DFT results

At the r2SCAN+D3(BJ) level, a neutral vacant strontium site in ordered SrZr$_{0.5}$Ti$_{0.5}$O$_3$ (space group I4/m) (40 atoms per supercell, pure elements as reference) (remark: doubtful: it includes the strain energy of another functional's geometry) shows a formation enthalpy of 9.92 eV.

According to LDA, a neutral C vacancy (site 2 of 3) in TiHf3C3N (space group R3m) (32-atom cell, from the pure elements) (remark: doubtful: it includes the strain energy of another functional's geometry) has a formation enthalpy of 1.65 eV.

At the SevenNet-l3i5 (machine-learned potential) level, a neutral vacant molybdenum site (site 1 of 2) in Mo$_3$N$_4$Ta (space group P-6m2) (32 atoms per supercell, pure elements as reference) shows a formation enthalpy of 1.02 eV.

According to PBEsol, a neutral C vacancy (next to 2 Nb and 4 Ti) in TiNbCN (space group I-4m2) (32-atom cell, from the pure elements) has a formation enthalpy of 1.23 eV.